Relaxed structures from a DFT study of Ni on Ga's site at the perfect basal screw dislocation in GaN (P63mc)

They can include metastable forms and reference structures, such as a clean host or a free molecule. Learned potentials proposed many of the starting structures, and made any amorphous part.

The defect in the dipole's cell (Ga287N288Ni, charge +2, net moment 1 μB), relaxed in r2SCAN:
576
Lattice="16.6421 -15.5336 1.5917 16.5744 15.5336 -1.592 0 0 12.7345" pbc="T T T"
N 23.27 7.443 -0.684
Ga 10.366 8.078 -0.632
N 12.207 7.449 -0.477
Ga 21.432 8.093 -0.515
N 21.435 10.045 -0.494
Ga 12.212 10.66 -0.489
N 21.43 4.879 -0.408
Ga 12.22 5.499 -0.42
N 17.739 7.458 -0.409
Ga 15.899 8.091 -0.401
N 15.899 10.041 -0.403
Ga 17.74 10.679 -0.397
Ga 21.397 2.934 -0.253
N 15.906 4.864 -0.316
Ga 17.742 5.51 -0.326
N 17.733 12.631 -0.32
Ga 15.896 13.263 -0.296
N 12.204 2.262 -0.186
N 17.727 2.274 -0.139
Ga 15.895 2.916 -0.148
N 15.931 -0.318 0.136
Ga 17.759 0.328 0.11
N 21.444 -0.32 0.191
Ga 12.239 0.316 0.182
Ga 23.231 0.369 0.219
N 3.859 2.275 0.209
Ga 29.739 2.909 0.201
N 17.771 -2.902 0.322
Ga 15.93 -2.269 0.3
N 12.245 -2.917 0.392
Ga 21.46 -2.272 0.414
N 10.428 -0.322 0.379
N 25.999 2.231 0.352
Ga 10.412 -2.27 0.537
N 23.303 -2.883 0.626
Ga 7.603 2.904 0.556
N 7.612 4.854 0.61
Ga 26.051 5.477 0.641
N 10.403 -5.5 0.659
Ga 23.308 -4.849 0.654
N 27.013 -5.502 0.934
Ga 6.7 -4.849 0.941
N 9.431 7.444 0.947
Ga 24.203 8.082 0.887
N 6.69 -2.893 0.967
Ga 24.214 2.9 1.033
N 24.219 4.845 0.983
Ga 9.441 5.49 0.962
Ga 27.015 -2.308 1.054
N 20.502 7.461 1.091
Ga 13.136 8.085 1.122
N 13.137 10.037 1.11
Ga 20.505 10.679 1.114
N 28.85 -2.92 1.207
Ga 4.852 -2.271 1.177
N 9.391 2.246 1.24
N 13.147 4.859 1.196
Ga 20.502 5.515 1.187
N 14.975 7.453 1.191
Ga 18.662 8.095 1.177
N 18.664 10.045 1.186
Ga 14.978 10.672 1.192
N 26.996 -0.356 1.272
Ga 6.641 0.349 1.32
N 18.667 4.871 1.272
Ga 14.983 5.503 1.262
N 14.974 12.623 1.281
Ga 18.658 13.267 1.28
N 4.835 -0.319 1.393
N 20.477 2.275 1.381
Ga 13.138 2.912 1.396
Ga 18.649 2.923 1.431
N 32.531 -0.319 1.461
Ga 1.147 0.328 1.483
Ga 28.835 0.315 1.453
N 14.969 2.27 1.459
N 14.995 -13.266 1.73
N 18.695 -0.315 1.727
Ga 15.002 0.321 1.71
Ga 20.517 0.342 1.739
Ga 18.677 -12.611 1.755
N 13.176 -0.322 1.789
N 28.81 2.25 1.786
Ga 4.791 2.927 1.841
N 18.697 -10.661 1.914
Ga 15.012 -10.031 1.926
N 15.009 -2.909 1.907
Ga 18.694 -2.266 1.906
N 13.175 -10.681 1.996
Ga 20.533 -10.02 1.999
N 15.006 -8.082 1.996
Ga 18.694 -7.438 2.009
N 18.7 -5.486 1.999
Ga 15.008 -4.86 1.996
N 20.534 -2.898 2.007
Ga 13.171 -2.273 1.958
N 24.35 -0.292 1.969
Ga 9.44 0.316 1.963
N 6.59 2.244 2.024
Ga 26.978 2.852 1.956
N 20.535 -8.07 2.094
Ga 13.165 -7.451 2.067
N 13.17 -5.501 2.08
Ga 20.538 -4.853 2.071
N 9.466 -8.103 2.243
N 9.462 -2.905 2.17
Ga 24.266 -2.26 2.22
N 26.984 4.807 2.197
Ga 6.662 5.491 2.192
Ga 24.233 -7.452 2.297
N 24.241 -5.494 2.265
Ga 9.47 -4.857 2.263
N 7.635 -5.496 2.51
Ga 26.079 -4.878 2.516
Ga 7.638 -2.257 2.549
N 23.271 7.438 2.501
N 26.07 -2.926 2.604
N 10.387 4.85 2.594
Ga 23.274 5.486 2.586
Ga 10.367 8.08 2.554
N 12.207 7.45 2.706
Ga 21.433 8.092 2.668
N 21.436 10.044 2.69
Ga 12.209 10.67 2.694
N 3.921 -2.902 2.768
Ga 29.785 -2.277 2.824
N 7.685 -0.311 2.76
Ni 26.049 0.311 2.836
N 23.216 2.245 2.754
Ga 10.378 2.908 2.829
N 21.434 4.873 2.777
Ga 12.22 5.499 2.764
N 17.739 7.457 2.775
Ga 15.9 8.091 2.783
N 15.9 10.041 2.782
Ga 17.74 10.679 2.787
Ga 21.409 2.926 2.933
N 15.906 4.864 2.868
Ga 17.742 5.509 2.858
N 17.734 12.631 2.864
Ga 15.898 13.265 2.889
N 2.074 -0.316 3.05
N 29.788 -0.326 3.003
Ga 3.899 0.339 3.033
N 12.204 2.262 2.998
N 17.727 2.274 3.043
Ga 15.895 2.916 3.035
Ga 31.618 0.324 3.071
N 17.754 -13.259 3.324
Ga 15.925 -12.617 3.334
N 15.933 -0.318 3.319
Ga 17.761 0.328 3.292
N 21.489 -0.315 3.368
Ga 12.239 0.316 3.366
Ga 23.305 0.357 3.441
N 3.86 2.275 3.393
Ga 29.746 2.92 3.383
N 15.936 -10.669 3.503
Ga 17.773 -10.024 3.512
N 17.771 -2.902 3.505
Ga 15.931 -2.269 3.483
N 21.463 -10.656 3.592
Ga 12.243 -10.046 3.61
N 17.771 -8.074 3.594
Ga 15.93 -7.442 3.587
N 15.934 -5.492 3.589
Ga 17.773 -4.854 3.582
N 12.245 -2.917 3.576
Ga 21.47 -2.268 3.594
N 10.428 -0.322 3.563
N 26.001 2.183 3.577
N 12.234 -8.095 3.666
Ga 21.465 -7.44 3.7
N 21.474 -5.484 3.678
Ga 12.242 -4.866 3.677
Ga 10.411 -2.27 3.72
Ga 7.603 2.904 3.74
Ga 10.397 -7.451 3.818
N 10.403 -5.5 3.841
Ga 23.311 -4.845 3.835
N 23.311 -2.881 3.801
N 7.613 4.854 3.793
Ga 26.051 5.488 3.821
N 23.303 -8.087 3.87
N 27.014 -5.499 4.121
Ga 6.7 -4.849 4.124
Ga 9.441 5.491 4.146
N 9.431 7.444 4.131
Ga 24.202 8.086 4.07
N 6.69 -2.893 4.151
Ga 27.017 -2.263 4.208
Ga 24.197 2.896 4.25
N 24.225 4.84 4.171
N 20.502 7.46 4.274
Ga 13.136 8.088 4.305
N 13.136 10.04 4.29
Ga 20.505 10.679 4.298
N 28.845 -2.906 4.385
Ga 4.852 -2.271 4.361
N 27.048 -0.279 4.357
N 9.391 2.246 4.424
N 13.147 4.859 4.379
Ga 14.983 5.504 4.446
Ga 20.502 5.513 4.369
N 14.974 7.454 4.374
Ga 18.662 8.095 4.36
N 18.664 10.045 4.37
Ga 14.977 10.675 4.375
Ga 6.641 0.349 4.504
N 18.667 4.87 4.455
N 14.971 12.626 4.463
Ga 18.658 13.267 4.464
N 4.835 -0.319 4.577
N 32.535 -0.318 4.646
Ga 28.881 0.34 4.603
N 14.969 2.27 4.641
N 20.477 2.272 4.562
Ga 13.138 2.913 4.58
Ga 18.65 2.921 4.612
Ga 1.15 0.329 4.668
N 14.999 -13.263 4.913
Ga 18.678 -12.611 4.938
N 18.702 -0.315 4.904
Ga 15.002 0.321 4.893
Ga 20.529 0.338 4.914
N 13.176 -0.322 4.971
N 28.815 2.269 4.969
Ga 4.791 2.928 5.024
N 18.697 -10.66 5.097
Ga 15.016 -10.028 5.108
N 15.009 -2.909 5.09
Ga 13.171 -2.273 5.141
Ga 18.697 -2.267 5.087
Ga 9.44 0.316 5.147
N 13.179 -10.674 5.177
Ga 20.534 -10.019 5.182
N 15.007 -8.079 5.179
Ga 13.166 -7.449 5.248
Ga 18.694 -7.438 5.192
N 18.7 -5.486 5.182
Ga 15.009 -4.86 5.179
N 20.539 -2.898 5.186
N 24.314 -0.304 5.192
N 6.59 2.244 5.208
Ga 26.994 2.916 5.165
N 20.535 -8.07 5.277
N 13.17 -5.5 5.262
Ga 20.54 -4.853 5.253
N 9.465 -8.097 5.424
N 24.248 -5.484 5.448
Ga 9.471 -4.857 5.446
N 9.462 -2.905 5.353
Ga 24.253 -2.252 5.408
N 26.997 4.849 5.374
Ga 6.662 5.492 5.374
Ga 24.237 -7.445 5.481
N 7.634 -5.494 5.694
Ga 26.085 -4.848 5.695
Ga 7.637 -2.257 5.732
N 23.27 7.442 5.682
Ga 10.365 8.087 5.735
N 26.082 -2.881 5.775
N 10.387 4.85 5.777
Ga 23.27 5.492 5.774
N 7.685 -0.311 5.944
N 23.199 2.242 5.943
Ga 12.219 5.501 5.947
N 12.205 7.453 5.888
Ga 21.431 8.093 5.851
N 21.436 10.044 5.873
Ga 12.211 10.669 5.879
N 3.921 -2.902 5.952
Ga 29.779 -2.273 6.007
Ga 26.05 0.343 6.004
Ga 10.378 2.908 6.013
N 21.431 4.875 5.96
Ga 17.741 5.509 6.04
N 17.738 7.458 5.958
Ga 15.899 8.091 5.966
N 15.899 10.042 5.965
Ga 17.739 10.68 5.97
N 17.732 12.631 6.047
Ga 21.398 2.928 6.12
N 15.905 4.864 6.051
Ga 15.895 13.264 6.073
N 2.075 -0.316 6.235
N 29.781 -0.321 6.18
Ga 3.899 0.339 6.218
N 12.203 2.262 6.181
N 17.727 2.273 6.225
Ga 15.895 2.915 6.218
Ga 31.614 0.324 6.255
N 17.756 -13.259 6.508
Ga 15.927 -12.615 6.519
N 15.934 -0.318 6.5
Ga 12.239 0.316 6.549
Ga 17.763 0.327 6.471
N 21.455 -0.32 6.56
Ga 23.256 0.35 6.635
N 3.86 2.276 6.576
Ga 29.75 2.921 6.578
N 15.937 -10.667 6.687
Ga 17.774 -10.023 6.695
N 17.773 -2.902 6.686
Ga 15.932 -2.269 6.665
N 10.428 -0.322 6.746
N 25.999 2.251 6.733
N 21.463 -10.655 6.776
Ga 12.256 -10.03 6.793
N 12.239 -8.083 6.849
N 17.771 -8.074 6.777
Ga 15.931 -7.441 6.77
N 15.935 -5.491 6.772
Ga 17.773 -4.854 6.765
N 12.245 -2.916 6.759
Ga 21.465 -2.272 6.78
Ga 21.465 -7.441 6.883
N 21.472 -5.486 6.861
Ga 12.243 -4.866 6.86
Ga 10.412 -2.27 6.904
Ga 7.603 2.904 6.923
Ga 10.398 -7.449 7.001
N 10.403 -5.498 7.024
Ga 23.31 -4.848 7.019
N 23.306 -2.89 6.987
N 7.612 4.854 6.976
Ga 26.049 5.496 7.008
N 23.304 -8.086 7.051
N 27.011 -5.491 7.3
Ga 6.699 -4.848 7.307
N 6.689 -2.892 7.334
Ga 9.441 5.491 7.328
N 9.431 7.445 7.313
Ga 24.201 8.088 7.254
Ga 27.026 -2.266 7.423
Ga 24.21 2.91 7.413
N 24.22 4.854 7.354
Ga 4.852 -2.271 7.545
N 20.501 7.462 7.457
Ga 13.136 8.086 7.488
Ga 18.661 8.096 7.543
N 13.136 10.035 7.475
Ga 20.503 10.68 7.481
N 28.854 -2.915 7.571
N 27.041 -0.32 7.576
N 9.391 2.246 7.607
N 13.146 4.859 7.562
N 18.664 4.871 7.638
Ga 14.983 5.503 7.629
Ga 20.5 5.515 7.553
N 14.975 7.453 7.557
N 18.663 10.046 7.554
Ga 14.976 10.674 7.558
N 14.972 12.625 7.648
Ga 18.655 13.267 7.648
Ga 6.64 0.35 7.688
N 20.469 2.274 7.748
N 4.834 -0.319 7.761
N 32.531 -0.318 7.831
Ga 28.851 0.322 7.789
N 14.969 2.269 7.824
Ga 13.137 2.913 7.762
Ga 18.645 2.922 7.797
Ga 1.147 0.328 7.852
N 15.001 -13.263 8.095
Ga 18.678 -12.611 8.122
N 18.688 -0.316 8.091
Ga 15.002 0.321 8.075
Ga 20.509 0.339 8.101
N 13.177 -0.322 8.154
N 28.811 2.264 8.151
Ga 4.791 2.927 8.208
N 18.697 -10.66 8.281
Ga 15.018 -10.027 8.293
N 15.01 -2.907 8.273
Ga 13.172 -2.273 8.324
Ga 18.693 -2.267 8.271
Ga 9.44 0.316 8.33
Ga 26.988 2.914 8.329
N 13.18 -10.671 8.362
Ga 20.534 -10.02 8.366
N 15.008 -8.078 8.363
Ga 13.168 -7.445 8.434
Ga 18.694 -7.438 8.376
N 13.171 -5.496 8.446
N 18.699 -5.487 8.366
Ga 15.01 -4.858 8.363
Ga 20.538 -4.855 8.437
N 20.534 -2.901 8.372
N 24.301 -0.31 8.374
N 6.59 2.244 8.391
N 20.535 -8.071 8.46
N 9.463 -2.904 8.536
N 9.465 -8.09 8.607
N 24.243 -5.491 8.633
Ga 9.471 -4.856 8.629
Ga 24.249 -2.256 8.592
N 26.996 4.852 8.557
Ga 6.661 5.49 8.558
Ga 24.235 -7.448 8.665
N 7.634 -5.492 8.877
Ga 26.08 -4.856 8.882
Ga 7.637 -2.256 8.916
N 23.268 7.446 8.867
Ga 10.366 8.081 8.919
N 26.073 -2.901 8.972
N 10.387 4.85 8.96
Ga 23.269 5.496 8.955
Ga 21.43 8.095 9.035
N 3.919 -2.901 9.136
N 7.685 -0.311 9.127
N 23.197 2.245 9.116
N 21.429 4.877 9.143
Ga 12.219 5.499 9.131
N 12.206 7.45 9.073
N 17.738 7.458 9.142
Ga 15.899 8.091 9.15
N 15.899 10.042 9.149
N 21.435 10.046 9.056
Ga 12.21 10.665 9.061
Ga 29.779 -2.274 9.192
Ga 26.05 0.321 9.191
Ga 10.378 2.908 9.196
N 15.905 4.864 9.234
Ga 17.74 5.51 9.224
Ga 17.738 10.68 9.154
N 17.73 12.632 9.232
Ga 21.398 2.931 9.3
Ga 15.893 13.264 9.257
N 2.07 -0.315 9.421
N 29.777 -0.323 9.367
Ga 3.896 0.339 9.402
Ga 31.605 0.323 9.439
N 12.204 2.261 9.365
N 17.724 2.273 9.41
Ga 15.893 2.916 9.402
N 17.756 -13.259 9.691
Ga 15.927 -12.616 9.705
N 15.929 -0.318 9.685
N 21.445 -0.319 9.743
Ga 12.24 0.316 9.732
Ga 17.756 0.328 9.657
Ga 15.931 -2.269 9.85
Ga 23.245 0.354 9.801
N 3.858 2.275 9.76
Ga 29.744 2.916 9.755
N 15.937 -10.668 9.871
Ga 17.774 -10.024 9.88
Ga 17.773 -4.854 9.949
N 12.246 -2.916 9.942
N 17.771 -2.902 9.872
N 10.428 -0.322 9.929
N 25.999 2.243 9.907
N 21.462 -10.656 9.96
Ga 12.253 -10.029 9.978
N 12.24 -8.081 10.032
N 17.771 -8.074 9.961
Ga 15.931 -7.441 9.955
N 15.934 -5.491 9.956
N 21.47 -5.488 10.045
Ga 12.243 -4.865 10.044
Ga 21.461 -2.272 9.964
Ga 21.464 -7.442 10.067
Ga 10.412 -2.27 10.088
Ga 7.603 2.904 10.107
N 23.302 -8.088 10.236
Ga 10.399 -7.448 10.186
N 10.404 -5.497 10.209
Ga 23.307 -4.851 10.202
N 23.299 -2.893 10.172
N 7.612 4.853 10.16
Ga 26.05 5.494 10.189
Ga 24.201 8.088 10.438
N 27.012 -5.498 10.485
Ga 6.699 -4.847 10.491
N 6.689 -2.892 10.518
N 24.22 4.853 10.534
Ga 9.441 5.489 10.512
N 9.43 7.443 10.497
Ga 27.022 -2.273 10.608
Ga 24.215 2.909 10.58
N 20.501 7.463 10.641
Ga 4.851 -2.271 10.728
N 13.147 4.859 10.746
Ga 20.499 5.517 10.736
N 14.975 7.453 10.741
Ga 13.136 8.084 10.672
Ga 18.661 8.096 10.727
N 13.137 10.034 10.659
N 18.663 10.046 10.737
Ga 14.976 10.674 10.742
Ga 20.504 10.68 10.665
N 28.851 -2.919 10.756
N 27.033 -0.327 10.786
N 9.391 2.246 10.791
N 18.664 4.872 10.822
Ga 14.983 5.503 10.813
N 14.968 12.626 10.833
Ga 18.657 13.267 10.831
N 4.834 -0.319 10.944
Ga 6.64 0.349 10.871
N 20.469 2.275 10.931
Ga 13.137 2.912 10.947
N 32.521 -0.318 11.019
Ga 1.14 0.328 11.038
Ga 28.843 0.319 10.973
N 14.969 2.27 11.01
Ga 18.644 2.924 10.98
N 14.999 -13.263 11.279
Ga 18.677 -12.612 11.307
N 13.176 -0.322 11.339
N 18.684 -0.316 11.276
Ga 15.001 0.321 11.261
Ga 20.502 0.342 11.282
N 28.809 2.26 11.333
Ga 4.791 2.927 11.392
N 13.179 -10.674 11.545
N 18.696 -10.661 11.466
Ga 15.015 -10.029 11.477
N 15.008 -8.08 11.547
Ga 15.009 -4.859 11.547
N 15.01 -2.908 11.458
Ga 13.171 -2.273 11.509
Ga 18.692 -2.267 11.456
N 24.293 -0.314 11.547
Ga 9.44 0.316 11.514
Ga 26.985 2.906 11.501
Ga 20.533 -10.02 11.551
N 20.534 -8.071 11.645
Ga 13.168 -7.446 11.618
Ga 18.693 -7.438 11.56
N 13.171 -5.497 11.631
N 18.698 -5.487 11.55
Ga 20.537 -4.855 11.621
N 20.532 -2.9 11.557
N 6.59 2.244 11.575
N 9.463 -2.904 11.72
N 26.994 4.845 11.74
Ga 6.661 5.489 11.742
N 9.464 -8.09 11.791
Ga 24.234 -7.45 11.849
N 24.24 -5.491 11.817
Ga 9.471 -4.857 11.814
Ga 24.244 -2.258 11.771
N 7.634 -5.491 12.061
Ga 26.078 -4.866 12.064
Ga 7.638 -2.257 12.1
N 10.387 4.85 12.144
Ga 23.271 5.492 12.136
N 26.067 -2.91 12.156
N 3.92 -2.901 12.319
N 7.685 -0.311 12.311
N 23.197 2.251 12.295
Ga 29.774 -2.278 12.374
Ga 26.027 0.316 12.383
Ga 10.378 2.908 12.38
N 2.072 -0.316 12.601
N 29.751 -0.326 12.566
Ga 3.898 0.339 12.584
Ga 31.594 0.321 12.629
N 17.753 -13.26 12.876
Ga 15.923 -12.618 12.888
N 15.935 -10.67 13.056
N 21.462 -10.656 13.143
Ga 17.772 -10.025 13.064
N 17.771 -8.075 13.146
Ga 15.93 -7.442 13.139
N 15.934 -5.492 13.141
Ga 17.772 -4.854 13.134
Ga 12.251 -10.035 13.161
N 12.239 -8.086 13.216
N 21.471 -5.485 13.23
Ga 12.243 -4.867 13.229
Ga 21.464 -7.441 13.251
N 23.302 -8.089 13.42
Ga 10.398 -7.453 13.371
